{"compound": "Na4NiPtSe4", "space_group": "Cm", "method": "LC-ωPBE", "remark": "doubtful: it includes the strain energy of another functional's geometry", "energy of mixing from Na2PtSe2 and Na2NiSe2 in the Cmc21 structure [meV/atom]": 11.00}